Simulation summary

a-HfO2 (6.7 OH/nm²), reaction O-H* + InMe3 → O-InMe2* + CH4 (InMe3 = trimethylindium) at a full inhibitor layer of butanethiol (bound by BuSH + OH* → C4H9S* + H2O; 3.3 per nm²), 10 Pa gas pressure, 1.19 nm² cell; transition-state theory on HSE06-D3(BJ)//r2SCAN+rVV10 (remark: not checked against measurements; one patch of a glass that a learned potential made; with estimated vibrations); Arrhenius activation energy Ea with the adsorbed state as initial state, T = 250 °C: 0.72 eV; log10 of the rate constant from the adsorbed state in s⁻¹ at 250 °C: 6.3; log10(k_−1/s⁻¹) for the reverse step at 250 °C: -6.5; kB T² d ln k_des/dT for the gaseous product at 250 °C: 0.04 eV; 250 °C desorption rate constant of the gaseous product, as log10(k/s⁻¹): 12.5; log10 of the reaction probability at 250 °C: -3.7